crystal  system  theory  remark  quadrupole coupling C_Q of ⁷¹Ga [MHz]
low-density amorphous InGaZnO4 (5.53 g/cm³)  Ga atom (bonded to 4 O at 1.83 to 1.93 Å), defect-free quenched configuration #3  HSE06 on r2SCAN geometries  such values missed their lab check; a learned potential made the glass; the sign means little, as η is near 1  -16.4